1. non-crystalline In-Ga oxide of metal composition In:Ga = 2:1, In atom (bonded to 6 O; 2.75 Å from the defect) at interstitial H (charge +1; as a hydroxyl; nearest metals In at 2.3 Å, In at 2.6 Å, In at 2.7 Å, In at 2.7 Å and Ga at 3.0 Å): DFT (r2SCAN) (remark: such values missed their lab check, which had only other elements; a learned potential made the glass) nuclear quadrupole interaction constant C_Q(¹¹⁵In) 188 MHz, EFG asymmetry parameter η 0.67
2. non-crystalline In-Zn oxide of metal composition In:Zn = 5:1, In atom (bonded to 4 O at 2.03 to 2.11 Å), defect-free, quenched sample 6: LAK on r2SCAN geometries (remark: such values missed their lab check, which had only other elements; a learned potential made the glass) nuclear quadrupole interaction constant C_Q(¹¹⁵In) 204 MHz